Computed values

amorphous Ga2O3, O atom (bonded to 3 Ga; 3.50 Å from the defect) at interstitial H (charge +1; as a hydroxyl; nearest metals Ga at 2.3 Å, Ga at 2.4 Å, Ga at 2.4 Å, Ga at 2.5 Å and Ga at 2.9 Å) by r²SCAN (remark: not checked against measurements; a learned potential made the glass; without the cell's charged background, about 0.2 eV higher per unit of positive charge; with the core hole its sign may differ) -> initial-state chemical shift of the O 1s binding energy from its mean in the defect-free film 0.69 eV, O 1s BE shift (initial state only, same atom, defective minus pristine) 0.25 eV
amorphous Si$_{28}$B$_6$P$_4$O$_{75}$ (BPSG, 3 B : 2 P : 14 Si), one triplet O2 molecule, at one cell's bottleneck, in a ring of 5 Si, 3 B, 2 P and 10 O atoms, centred 2.05 Å from the nearest atom of the undisturbed glass, closest contact O to B 2.48 Å by rev-vdW-DF2 on r2SCAN+rVV10 geometries (remark: not checked against measurements; the glass is a bond-switching model; the search can miss sites where the gas takes an electron or reacts) -> permeation barrier (highest point on the lowest-barrier path through the glass, relative to the free gas) 0.94 eV, bottleneck energy of the easiest diffusion path through the glass, relative to the most stable site 1.16 eV
gas-phase dissociative electron attachment e⁻ + Te(OH)(OtBu) → Te(OtBu)⁻ + OH by PBE0-D3(BJ)//ωB97X-D3(BJ) (remark: not checked against measurements) -> reaction threshold energy from thermochemistry at 0 K 0.99 eV
TiN(111) terminated by a full O layer in the next N positions, with H bound to one O in three, band of the Mo-Cl stretch of Cl bonded to Mo (mixed with the motion of the slab's own bonds; one mode per cell) at the reacting site after the step O-H* + MoO2Cl2 → O-MoO2Cl* + HCl, 0.9 nm² cell by rev-vdW-DF2 (remark: not checked against measurements; an idealized termination; the product may have lower forms) -> IR intensity per cell with the field normal to the surface 23 km/mol
the aqueous cleavage of the Si-O bond of Si(OSiH3)2(CH3)-OSiH3 (a cluster model of a low-k organosilicate) by water (helped by F⁻), 3 further explicit waters, etchant at 1 mol/L, associative path by ωB97M-V/C-PCM//B3LYP-D4 (remark: this method missed its lab check) -> relative free energy ΔG of the adduct IM1 at 25 °C (separated reactants taken as zero) 65.0 kJ mol⁻¹, TS2 free energy vs. free reactants (2 H transfers, 25 °C) 89.3 kJ mol⁻¹, ΔG of the second intermediate vs. separated reactants (adduct, 25 °C) 76.4 kJ mol⁻¹, Gibbs free energy of TS3 (Si-O bond cleavage and H transfer) relative to the separated reactants at 25 °C 79.2 kJ mol⁻¹
CH$_3$ on Ru(10-15) precovered with C6H10 (2,3-dimethylbutadiene) at 1.2 per nm², 1.69 nm² cell, dmbd: 2,3-dimethylbutadiene by RPBE//rev-vdW-DF2 (remark: the same calculation in rev-vdW-DF2 missed its lab check on clean surfaces; the clean surface's cell may differ in width) -> adsorption energy relative to that on the clean surface (positive = destabilized) 0.03 eV
β-Si$_3$N$_4$(0001) surface terminated with 6.0 NH$_2$ and 6.0 NH per nm², band of the free N-H stretch of hydrogen-bonded NH2 bonded to Hf and Si (the higher in wavenumber of 2 such; one mode per cell) at the reacting site after the step N-HfCl(NH2)2* + NH3 → N-Hf(NH2)3* + HCl (earlier: HfCl4 binds at N-H and loses Cl as HCl, then NH3 replaces the grafted group's Cl with NH2, releasing HCl (twice)), 1.5 nm² cell by PBEsol (remark: such values missed their lab check in r2SCAN+rVV10; the product may have lower forms) -> vibrational frequency in the harmonic approximation 3468 cm⁻¹
reaction Ni(Me-amd)2* → Ni(Me-amd)* + Me-amd* on Al/Ni-terminated NiAl(110) precovered with 4.9 CN per nm², 1.64 nm² cell, Me-amd: N,N'-dimethylacetamidinate by r2SCAN+rVV10//rev-vdW-DF2 (remark: this method puts whole depositions too far uphill) -> reaction energy with each species adsorbed separately -1.25 eV
adsorbate-free Ta(110), surface Ta atom (bonded to 10 Ta, and to Cl and Si of the adsorbate; 0.1 Å above the adsorbate-free surface's top heavy atom; Ta-Ta 2.82 to 3.39 Å, Ta-adsorbate Cl 2.64 Å, Ta-adsorbate Si 2.79 Å) beside reacted SiCl4 (split into ClSi (on Ta) and 3 × Cl (on Ta)), coverage 0.81 per nm² by PBEsol ΔSCF on r2SCAN+rVV10 geometries (remark: its lab check passed, but had no case like this; other products may be lower) -> Ta 4f7/2 BE (vs. E$_F$, one-point calibration to experiment) 22.16 eV, binding energy offset of the tantalum 4f7/2 photoemission peak from the substrate's own peak 0.59 eV
reaction H2* → 2 H* on Al-terminated Al3Ti(110) precovered with 21.4 H per nm², 1.4 nm² cell by rev-vdW-DF2 (remark: not checked against measurements; the surface itself rearranges) -> reaction energy with each species adsorbed separately 0.33 eV
Ir (Fm-3m), F randomly substituted for Ir, 5.8 per 100 lattice sites by PBEsol (remark: many defects may have changed form on relaxing) -> density of states at the Fermi level 0.92 states/(eV atom)
a-InGaZnO (In:Ga:Zn = 3:1:2), O atom (bonded to 3 In and 1 Zn; 2.99 Å from the defect) at an O vacancy holding one H (charge -1; as H on metal; the missing O was bonded to 3 In; nearest metals In at 1.9 Å, In at 2.2 Å, In at 2.2 Å, Zn at 3.5 Å and Zn at 3.5 Å) by HSE06 on r2SCAN geometries (remark: such values missed their lab check; a learned potential made the glass; it may ionize in a larger cell; metals trap two of the electrons, and in HSE06 such forms are almost never as stable as charge +1; includes a lasting rearrangement of the glass) -> C_Q(¹⁷O) -3.47 MHz